compound  space group  case  method  remark  result
InAlSb2  P3m1  -  r2SCAN+D4  -  calculated lowest direct bandgap 0.916 eV
Zn2Sc2Zr  I4/mmm  -  r2SCAN  -  formation enthalpy -0.18 eV/atom
Ag5 Cu3  P4/mmm, tetragonal  -1.5% axial strain in the [110] direction  HSE06  -  volume per atom 15.6 Å³ per atom
indium monoxide  I4/mmm, tetragonal  -  r2SCAN  -  cell length a 3.923 angstrom; lattice parameter c 9.514 angstrom; density ρ 5.934 g/cm^3; mean nearest-neighbour distance 2.199 angstrom
Al1 In1 N4 Sc2  P3m1, trigonal  at p = 4 GPa  DSH  doubtful: the cell's symmetry or starting geometry may have kept it from a lower structure  calculated lowest direct bandgap 3.153 eV
Pd1 Rh1  I41/amd, tetragonal  -  HISS  without LO-TO splitting  maximum zone-center phonon frequency (no LO-TO splitting) 248 cm-1
As3 Cu2 Mg2 P1 Y2  Cm, monoclinic  -  PBEsol  -  formation enthalpy -0.85 eV/atom
Ge2 Si5 Sn1  Pmm2, orthorhombic  ε_biax = -1.2% in the (100) plane  HSE06  -  calculated VBM–CBM gap 0.68 eV
Al3 Cu1 Ir1 Ru1  P2/m, monoclinic  -  PBEsol  without LO-TO splitting  maximum zone-center phonon frequency (no LO-TO splitting) 398 cm-1
CrHfAs2  P-3m1  +2% biaxial strain in the (0001) plane  r2SCAN  -  volume per atom 19.0 Å³ per atom
C1 Li1 Ti2  R3m, rhombohedral  -  LDA  -  volume per atom 14.4 Å³ per atom
Co1 Fe1 Mn2  Pmm2, orthorhombic  at p = 4 GPa  PBEsol  -  min. optical phonon freq. at Γ (imag. as negative) 172.8 cm-1
S1 Se3 Sn4  R-3m, rhombohedral  -  PBEsol  -  density ρ 6.021 g/cm^3; mean nearest-neighbour distance 2.939 angstrom; cell length a 4.172 angstrom; lattice parameter c 40.82 angstrom; mean distance between the tin site and the 6 closest atoms 2.949 angstrom
As1 O6 P1 Sc2  R3m, rhombohedral  -  PBEsol  -  directionally averaged hole effective mass (harmonic mean) 4.300 m_0; arithmetic mean of the Voigt and Reuss shear moduli 27.89 GPa; VRH Young's modulus 75.95 GPa; C11 181.9 GPa; C12 113.9 GPa; C13 60.17 GPa
Ca1 Ir2 Zr1  P4/mmm, tetragonal  ε_biax = -4.5% in the (001) plane  r2SCAN+SOC  -  strain energy per atom 59.43 meV atom⁻¹; average in-plane normal stress (+ tensile, − compressive) -10.97 GPa
Cd1 Hg3 Se6 Zn2  P1, triclinic  -  PBEsol  doubtful: two programs disagree under PBEsol  volume per atom 26.4 Å³ per atom